Computed values

| Formula | Symmetry | Case | Method | Remark | Result |
|---|---|---|---|---|---|
| orthorhombic Cu6InSi | #25 | neutral antisite Si on the Cu sublattice (site 4 of 4), 32-atom cell | DFT-r2SCAN | - | density of states within about 0.4 eV of the Fermi level 0.251 states/eV per atom |
| hexagonal Ru7Ni3 | #187 | Pt substitutional on Ru (site 4 of 4), 4.76% Pt | DFT-r2SCAN | - | density of states within about 0.4 eV of the Fermi level 1.018 states/eV per atom; spin polarisation near the Fermi level -29.96 %; net spin moment of the cell 6.687 μB; largest spin moment on one atom 0.818 μB |
| cubic Fe4RhPt | #216 | - | r²SCAN+rVV10 | - | density of states within about 0.4 eV of the Fermi level 0.576 states/eV per atom; spin polarisation near the Fermi level -51.53 %; largest spin moment on one atom 2.927 μB |
| triclinic Ta7Mo | #2 | Hf substitutional on Ta (next to 4 Mo and 4 Ta), 1 in 28 | DFT-r2SCAN | - | density of states within about 0.4 eV of the Fermi level 1.149 states/eV per atom |
| Sc3Hf2N4 | C2/m | As substituting for N (next to 3 Hf and 3 Sc), 1 in 12 | DFT-HSE06 | - | density of states within about 0.4 eV of the Fermi level 0.267 states/eV per atom |
| Ba2Ga3Al | Fmmm | - | DFT-PBEsol | - | density of states within about 0.4 eV of the Fermi level 0.667 states/eV per atom |
| CoPt2Al4 | R-3m | neutral Pt vacancy, 28-atom cell | DFT-PBEsol | - | density of states within about 0.4 eV of the Fermi level 0.281 states/eV per atom |
| tetragonal SrAgO2 | #123 | S substitutional on O, 1 in 16 | TM | - | density of states within about 0.4 eV of the Fermi level 0.160 states/eV per atom |
| tetragonal ZrTiSi | #129 | neutral interstitial N, 24-atom cell | DFT-PBEsol | - | density of states within about 0.4 eV of the Fermi level 0.684 states/eV per atom |
| tetragonal La2Pd4Zn3In | #115 | - | DFT-HSE06 | - | density of states within about 0.4 eV of the Fermi level 0.506 states/eV per atom |
| hexagonal BaAu3Ga2 | #191 | - | r²SCAN+SOC | - | density of states within about 0.4 eV of the Fermi level 0.415 states/eV per atom |
| trigonal Sn2Pt3S3Se7 | #156 | In substitutional on Sn (next to 6 Se), 1 in 6 | DFT-HSE06 | - | density of states within about 0.4 eV of the Fermi level 0.136 states/eV per atom |
| tetragonal CrRh2Sn | #123 | Ru substitutional on Rh, 1 in 16 | DFT-r2SCAN | - | density of states within about 0.4 eV of the Fermi level 0.572 states/eV per atom; spin polarisation near the Fermi level 59.23 %; net spin moment of the cell 29.09 μB; largest spin moment on one atom 3.507 μB |
| tetragonal W2MnB2 | #127 | Fe substitutional on Mn, 1 in 6 | HSE12 | not the ground state | density of states within about 0.4 eV of the Fermi level 0.242 states/eV per atom; spin polarisation near the Fermi level 29.14 %; net spin moment of the cell 18.77 μB; largest spin moment on one atom 3.563 μB |
| hexagonal BaIr2Ga9 | #191 | - | DFT-r2SCAN | - | density of states within about 0.4 eV of the Fermi level 0.176 states/eV per atom |
| Ti4Ru2Fe4Ir2Zn3Ga | Fmm2 | - | DFT-r2SCAN | doubtful | density of states within about 0.4 eV of the Fermi level 0.674 states/eV per atom; spin polarisation near the Fermi level -57.95 %; largest spin moment on one atom 2.396 μB |
| Y6Si2AsTe3 | P-1 | - | MS0 | - | density of states within about 0.4 eV of the Fermi level 0.216 states/eV per atom |
| HfSeTe | Cm | neutral Hf-on-Te antisite (site 3 of 3), 27-atom cell | rVV10 | - | density of states within about 0.4 eV of the Fermi level 0.477 states/eV per atom |
| Pt4S3Se3Te2 | P1 | Sb substituting for Te (site 1 of 2), 1 in 4 | r²SCAN+D3(BJ) | - | density of states within about 0.4 eV of the Fermi level 0.293 states/eV per atom |
| cubic Pt3Al | #221 | Ti substitutional on Pt, 8.33% Ti | DFT-r2SCAN | - | density of states within about 0.4 eV of the Fermi level 0.367 states/eV per atom |
| cubic MgYPt2 | #225 | neutral antisite Y on the Pt sublattice, 32-atom cell | BEEF-vdW | - | density of states within about 0.4 eV of the Fermi level 0.483 states/eV per atom |
| monoclinic MgCu9In2 | #12 | neutral interstitial B, 36-atom cell | DFT-PBEsol | doubtful: it relaxed to a cell whose proportions differ from the given one's by over 8% | density of states within about 0.4 eV of the Fermi level 0.346 states/eV per atom |
| monoclinic YPd4Ga8 | #12 | neutral Pd-site vacancy, 26-atom cell | DFT-HSE06 | - | density of states within about 0.4 eV of the Fermi level 0.266 states/eV per atom |
| orthorhombic Ti2RuPt5 | #55 | neutral antisite Ti on the Pt sublattice (site 3 of 3), 32-atom cell | DFT-PBEsol | - | density of states within about 0.4 eV of the Fermi level 0.541 states/eV per atom |
| tetragonal Ca6TaO8 | #139 | P substitutional on O (6-fold site), 1 in 16 | DFT-HSE06 | - | density of states within about 0.4 eV of the Fermi level 0.237 states/eV per atom |
| monoclinic Ti4CoBi2 | #15 | neutral Ti-site vacancy, 28-atom cell | DFT-PBEsol | doubtful: it relaxed to a cell whose proportions differ from the given one's by over 8% | density of states within about 0.4 eV of the Fermi level 1.012 states/eV per atom |
| tetragonal Sr2CaInN | #123 | La substitutional on Sr, 1 in 16 | r²SCAN+SOC | - | density of states within about 0.4 eV of the Fermi level 0.759 states/eV per atom |
| cubic Sr4SbTe3 | #221 | - | DFT-PBEsol | - | density of states within about 0.4 eV of the Fermi level 0.497 states/eV per atom |
| trigonal Pd2Au3In3 | #157 | neutral antisite Pd on the In sublattice, 24-atom cell | optB88-vdW | - | density of states within about 0.4 eV of the Fermi level 0.327 states/eV per atom |
| H-phase Ti2AlN | - | - | LDA (VWN) | - | density of states within about 0.4 eV of the Fermi level 0.450 states/eV per atom |
| cubic Ba2IrCuO6 | #225 | Ag substitutional on Cu, 1 in 4 | DFT-PBEsol | doubtful | density of states within about 0.4 eV of the Fermi level 0.621 states/eV per atom; spin polarisation near the Fermi level 1.62 %; net spin moment of the cell 7.085 μB; largest spin moment on one atom 1.079 μB |
| MgLa2Cu4Si3 | C222 | - | DFT-r2SCAN | - | density of states within about 0.4 eV of the Fermi level 0.432 states/eV per atom |